Simulation summary

Formula  Symmetry  Case  Functional  Result
orthorhombic RuMnBa4O8  Cmmm, No. 65  -  r2SCAN+U  average Bader charge of Ba 1.55 e; average Bader charge of Mn 1.81 e; average Bader charge of Ru 2.04 e; average Bader charge of O -1.26 e
LaInWO6  P-31c  -  r2SCAN shifted to the HSE06 gap  long-wavelength limit of the optical refractive index n_∞ 2.09; optical dielectric constant 4.36; index of refraction at 589 nm 2.15; Δn(λ → ∞) 0.068; birefringence Δn at 589 nm 0.075; Abbe number (ν_d) 23
tetragonal Fe13Pr6As  I4/mcm, No. 140  -  DFT (r2SCAN)  distance between nearest iron atoms 2.43 Å; NN Pr–Fe separation 3.04 Å; NN Pr–As separation 3.25 Å
Mg3Ir  Pnma  -  DFT (r2SCAN)  absorption cross section per unit volume of a small sphere in water from 400 to 700 nm 18 μm²/μm³; absorption cross section per unit volume of a small sphere in water from 700 to 1350 nm 5.6 μm²/μm³
C14H10CoN8O2  C2/m  -  r2SCAN+rVV10  electric field gradient V_zz at Co -12.0 ×10²¹ V/m²; (V_xx − V_yy)/V_zz at the Co site 0.59; size of the Co NMR quadrupolar coupling C_Q 121 MHz; highest Co NQR frequency 25.1 MHz; electric field gradient V_zz at O 26.0 ×10²¹ V/m²; (V_xx − V_yy)/V_zz at the O site 0.24
orthorhombic Bi2GaIn8  Immm, No. 71  -  DFT (r2SCAN)  hyperbolic window width 0.00 eV; average interband ε₂ between 800 and 2500 nm 92
monoclinic CrCs2H4F10  P21/c, No. 14  -  r2SCAN+U  electric field gradient V_zz at Cs 3.07 ×10²¹ V/m²; (V_xx − V_yy)/V_zz at the Cs site 0.15; size of the Cs NMR quadrupolar coupling C_Q 0.255 MHz; highest Cs NQR frequency 0.054 MHz; electric field gradient V_zz at Cr -10.2 ×10²¹ V/m²; (V_xx − V_yy)/V_zz at the Cr site 0.37
Pr2B5  C2/c  -  DFT (r2SCAN)  density of states at the Fermi energy 0.26 per eV per atom
tetragonal Ga3CrTi4  I4/mmm, No. 139  -  DFT (r2SCAN)  spectral reflectance R(λ) at 450 nm 55 %; spectral reflectance R(λ) at 550 nm 56 %; spectral reflectance R(λ) at 633 nm 58 %; spectral reflectance R(λ) at 650 nm 59 %
tetragonal AgNi2Y5  I4/mcm, No. 140  -  DFT (r2SCAN)  mean atomic volume 24.1 A^3/atom
tetragonal NiMn2CrN  P-4m2, No. 115  -  DFT (r2SCAN)  ΔE_f -0.34 eV per atom
Sc8AsTe4Se3  R-3m  -  DFT (r2SCAN)  density of states at the Fermi energy 0.48 per eV per atom
orthorhombic Mn2Sr2O4Se  Pnma, No. 62  -  hybrid DFT (HSE06)  calculated minimum direct band gap 2.87 eV
triclinic CsNaFe9P6O24F2  P-1, No. 2  -  r2SCAN+U  calculated electronic band gap 2.80 eV
tetragonal Al2Zr9Hf  P4/mmm, No. 123  -  DFT (r2SCAN)  interband imaginary permittivity ε″ at 3 eV 16; interband imaginary permittivity ε″ at 5 eV 7.4
orthorhombic Ti5Hf  Immm, No. 71  -  DFT (r2SCAN)  DOS(E_F) (with SOC) 0.64 per eV per atom; cohesive energy per atom with spin-orbit coupling (SOC) 4.88 eV per atom
monoclinic CuPd6Sb2  C2/m, No. 12  -  DFT (r2SCAN)  average interband ε₂ between 800 and 2500 nm 34
monoclinic MoTl3Br7  Cm, No. 8  -  r2SCAN+U+rVV10  mean energy of the filled bromine 4p states measured from the valence band edge -2.54 eV
tetragonal ZnRuNb6  I4/mmm, No. 139  ruthenium-99 Mössbauer spectra  DFT (r2SCAN)  Ru isomer shift relative to Ru metal 0.12 mm/s; ruthenium nuclear quadrupole coupling e²Qq -0.31 mm/s; electric field gradient V_zz at Ru -4.01 ×10²¹ V/m²; (V_xx − V_yy)/V_zz at the Ru site 0.00
rhombohedral Mn2LiSbO6  R3, No. 146  antimony-121 Mössbauer spectra  DFT (r2SCAN)  Sb Mössbauer shift δ (w.r.t. InSb) 7.50 mm/s; antimony nuclear quadrupole coupling e²Qq -1.37 mm/s; electric field gradient V_zz at Sb 3.12 ×10²¹ V/m²; (V_xx − V_yy)/V_zz at the Sb site 0.00
rhombohedral AlCuNiLa  R3m, No. 160  -  DFT (r2SCAN)  hyperbolic window width 0.00 eV; average interband ε₂ between 800 and 2500 nm 32
orthorhombic PaCaNaS4  Imma, No. 74  -  r2SCAN+rVV10  hole mass along the a-axis 1.0 m_e; hole effective mass along the b axis 2.1 m_e; m_h* along c 2.7 m_e
monoclinic C11H11Br2N2Sb  P21/m, No. 11  -  r2SCAN + spin-orbit coupling  spin splitting of the valence band 0.00 meV; coefficient α of the SOC-induced valence-band spin splitting 0.00 eV Å; conduction band spin-splitting energy 0.00 meV; spin-splitting coefficient α_CB 0.00 eV Å
Ti2Ta8Ir  C2/m  -  DFT (r2SCAN)  magnitude of the Ti spin magnetic moment with spin-orbit coupling 0.24 μB